Simulation summary

With RPBE on r2SCAN+rVV10 geometries, we obtain for the short-circuited W(110)/Pca2_1-Hf0.5Zr0.5O2(001)/W(110) heterostructure (8 ML (cation planes), ordered, bcc W strained in-plane to the film, sharp interfaces, single domain, cubic-fluorite reference for P, top-interface terminal cations all swapped for V with 1/2 extra O each, P away from the top interface) (remark: not checked against measurements; sensitive to spin) an out-of-plane electric field in the film (negative if it opposes the polarization) of 0.0 MV/cm.